r²SCAN run on diamond-cubic germanium, interstitial vanadium, lowest-energy configuration for each charge state finished: ΔV_rel (q = +2, E_F = E_V) = 14.4 Å³, Ω_rel for q = +2 with E_F at the conduction-band minimum = 29.3 Å³, change in formation energy per unit tensile biaxial strain in the (001) plane for charge state +2 with the Fermi level at the valence band maximum = -84 meV/%, strain sensitivity of the charged-state formation energy at the VBM, q = +2, uniaxial tensile stress along [110], signed per unit tensile strain = -41 meV/%
HSE06-D3(BJ)//r2SCAN+rVV10 run on bare amorphous HfO2 surface, etch step SF6(g) → F (on 1 Hf) + SF5 (on 1 Hf and 1 O) (SF6 breaking its S-F bond), 1.19 nm² supercell (remark: not checked against measurements; one patch of a glass that a learned potential made) finished: energy of adsorption before the reaction step (negative if bound) = -0.45 eV, product energy with respect to the separated reactants = -1.94 eV, energy of the lowest-lying product found for the same dissociation relative to the separated reactants (connectivity may differ from that written) = -2.20 eV
r2SCAN+rVV10 run on single Pd adatom on uncoated InP(110) (remark: this method missed its lab check on barriers; the adatom is metastable, as it's lower once it enters or rearranges the surface; it may sink or react before it hops; it lies within the top layers, so is no ordinary adatom) finished: lowest hopping diffusion barrier = 0.178 eV, activation energy for adatom hopping in the second easiest direction = 0.989 eV
r2SCAN+rVV10 run on (0001)-oriented α-Al2O3 with a hydroxylated surface (15.3 bridging OH sites/nm²), band of the bend of OH bonded to two Al (mixed with the Al-O stretch of OH bonded to two Al; the 3rd highest in wavenumber of 4 such; 2 modes per cell) at the reacting site after the step O-H* + Hf(MeCp)2Me(OMe) → O-Hf(MeCp)2(OMe)* + CH4, 1.4 nm² surface cell (remark: not checked against measurements; the product may have lower forms; less sure, as it couples to atoms that were held) finished: IR intensity per cell with the field normal to the surface = 26 km/mol
LAK on r2SCAN geometries run on amorphous In-Ga-Zn oxide (In:Ga:Zn = 3:1:1), In atom (neighbours O at 2.09, 2.09, 2.16 and 2.24 Å; H at 2.23 Å; nearest metal Ga at 2.83 Å; 2.1 Å from the defect) at an O vacancy with one H 3.0 Å away (charge 0; as H on metal; the missing O was bonded to 2 In, 1 Ga and 1 Zn; the metals nearest to the vacant site are In at 2.0 Å, In at 2.1 Å, In at 2.5 Å, Zn at 2.6 Å and Ga at 3.2 Å) (remark: not checked against measurements; a learned potential made the glass; the isotropic part lacks core polarization; this form is never the stable one in HSE06) finished: Fermi contact term for ¹¹⁵In = 1259 MHz, ¹¹⁵In hyperfine interaction along the principal axis of weakest coupling = 1211 MHz, intermediate-magnitude principal value of the ¹¹⁵In hyperfine tensor = 1213 MHz, A_max(¹¹⁵In) (hyperfine principal value of largest magnitude) = 1354 MHz
r2SCAN molecular dynamics run on fully H-terminated Si(110) surface dosed with a further 9.6 H atoms per nm², recoil ejection of SiH3 from the surface, SiH3 group with 1 Si–Si back-bond and its Si at 2.44 Å below the outermost atom, launched as a whole with 8.292 eV along the outward normal, 1.25 nm² surface cell, T = 0 K, single trajectory finished: magnetisation integrated within the SiH3 group's atomic spheres at t = 53.9 fs = 0.00 μB, magnetisation integrated within the SiH3 group's atomic spheres at t = 62.84 fs = 0.00 μB, magnetisation integrated within the SiH3 group's atomic spheres at t = 71.94 fs = 0.00 μB, magnetisation integrated within the SiH3 group's atomic spheres at t = 82.04 fs = 0.00 μB, magnetisation integrated within the SiH3 group's atomic spheres at t = 92.64 fs = 0.20 μB, magnetisation integrated within the SiH3 group's atomic spheres at t = 104.45 fs = 0.23 μB
r2SCAN+rVV10//rev-vdW-DF2 run on cyclo[C(CCH2)CHCHCHCH] adsorbed on Co/Si-terminated CoSi2(110) (remark: the same calculation in rev-vdW-DF2 missed its lab check) finished: adsorption energy E_ads (negative = bound) = -3.40 eV, formation energy w.r.t. CH4(g) + H2(g) = 8.01 eV
optB88-vdW//rev-vdW-DF2 run on N2 on Ru(0001) with 1.9 preadsorbed MeCp ligands per nm², supercell area of 1.59 nm² (remark: the same calculation in rev-vdW-DF2 missed its lab check on clean surfaces) finished: adsorption energy E_ads (negative = bound) = -0.83 eV
HSE06 on r2SCAN+rVV10 geometries run on polar Pca2₁ phase of ZrO2 with 6.25 cat.% La and compensating vacancies on 1.56% of O sites, (111) thin film under -3% biaxial strain, one quasirandom Zr30La2O63 supercell (remark: not checked against measurements) finished: calculated electronic band gap (counting any defect levels) = 5.08 eV
GGA-PBEsol run on cubic InAs (indium arsenide) (F-43m), under uniaxial strain perpendicular to (110), in-plane lattice parameters fixed finished: true stress in tension at 1.2% strain = 1.11 GPa, true stress in tension at 3% strain = 2.71 GPa, true stress in tension at 6% strain = 5.02 GPa, true stress in tension at 9% strain = 6.92 GPa, true stress in tension at 12% strain = 8.41 GPa, true stress in tension at 15% strain = 9.55 GPa
r2SCAN+rVV10 run on substitutional Zr_Hf defect at the (010) 180° domain wall of Pca2_1 Hf0.5Zr0.5O2, same tetragonal pattern either side, aligned polar layers, cations layer-ordered with planes alternating along c, biaxial strain of -1% across the polar axis, charge state 0, defect position (0, 0, 0) relative to the non-polar parent cell, one defect per 53 Å² of wall (remark: not checked against measurements) finished: defect binding energy at the domain wall, where positive values favour binding = 0.028 eV, magnitude of ΔE between the domains on either side of the wall = 0.000 eV
r²SCAN run on H interstitial close to the Si(110)/SiO2 interface, host a-SiO2, depth from interface 2: 3.0 Å, bonded neighbors: 1 O at q = +1, 1 Si at q = -1 (remark: one site in one model; one charge is only metastable; its rebonding leaves an atom further out short of a bond; the H stays a proton, with its electrons on the stack's own atoms; the same calculation in HSE06 missed its lab check) finished: energy of the +1/0 charge transition level above the valence-band maximum of silicon = 1.07 eV